Computed values

formula  symmetry  method  remark  G/A (ballistic) across (0001) [×10¹⁵ S/m²]  G/A (ballistic) across (10-10) [×10¹⁵ S/m²]  G/A (ballistic) across (11-20) [×10¹⁵ S/m²]  G/A (ballistic) across (10-11) [×10¹⁵ S/m²]  average Sharvin conductance per unit area over all plane orientations [×10¹⁵ S/m²]
hexagonal Cu3Sn  P63/mmc, No. 194  PBEsol  not checked against measurements  0.728  0.750  0.770  0.779  0.768